Calculated properties

| Formula | Symmetry | System | Method | E<sub>surf</sub> [J/m2] |
|---|---|---|---|---|
| hexagonal BaGaSn | P6<sub>3</sub>/mmc | (0001) slab | r²SCAN+rVV10 | 0.89 |
| rhombohedral Cs<sub>3</sub>C<sub>8</sub> | R-3m | (0001) slab | r²SCAN+rVV10 | 0.12 |